Calculated properties

Compound & Symmetry & Method & Remark & Result \\
\hline
CuYBaS3 & No. 63 & DFT-r2SCAN & - & energy to release solid elemental sulfur 1.61 eV per S atom; first-stage gravimetric sulfur release capacity 4.2 % \\
AlZn2AgS4 & No. 121 & DFT-r2SCAN & the crystal is unstable & energy to release solid elemental sulfur 0.63 eV per S atom \\
OsPS & No. 14 & r²SCAN+rVV10 & the crystal is unstable & energy to release solid elemental sulfur 0.83 eV per S atom \\
YPS4 & P-1 & r²SCAN+rVV10 & the crystal is unstable & energy to release solid elemental sulfur 0.50 eV per S atom \\